Calculated properties

Y$_2$AuSb$_4$ (P$\bar{4}$m2, tetragonal) by r2SCAN+rVV10 => permittivity at 633 nm (ε1) 1.2, permittivity at 633 nm (ε2) 12